Calculated properties

crystal	case	theory	remark	isotropic ¹⁹⁹Hg hyperfine coupling a [MHz]	anisotropic ¹⁹⁹Hg hyperfine constant b (A∥ = a + 2b) [MHz]
beta-Si₃N₄	substitutional Hg impurity at the Si site (HgSi), charge +1, spin 3/2, about C1 symmetry, nucleus: Hg with 4 N at 2.04 to 2.15 Å, part of the defect, 2.13 Å from the atom with the most spin	HSE06	the ground state is unsure; the isotropic part lacks core polarization	-480	18.4